DFT results

orthorhombic Tb6CoTe2 (010) [No. 26], top layer Tb, then Te; r2SCAN+rVV10; scalar surface stress ½ Tr f (positive if tensile): 0.1 N/m